Calculated properties

orthorhombic NbTaP2 (space group Pmm2) / PET-MAD-S 1.6 (machine-learned potential) / E_form -1.1 eV/atom
PdCuIn (space group P3m1) / PBEsol (remark: doubtful: it includes the strain energy of another functional's geometry) / E_form -0.3 eV/atom